- TiBaN₂ (P3₁21, trigonal): DFT-r2SCAN modulus of rigidity (G) 55 GPa, Young's modulus of elasticity 140 GPa
- GdHf₁₆VC₉N₃₆ (Cm, monoclinic): DFT-r2SCAN modulus of rigidity (G) 32 GPa, Young's modulus of elasticity 90 GPa
- Al₃DyC₃ (Pnma, orthorhombic): r2SCAN+rVV10 modulus of rigidity (G) 147 GPa, Young's modulus of elasticity 342 GPa
- Al₂PtIr₃Zr₂Ba (P4/nmm, tetragonal): DFT-r2SCAN modulus of rigidity (G) 39 GPa, Young's modulus of elasticity 96 GPa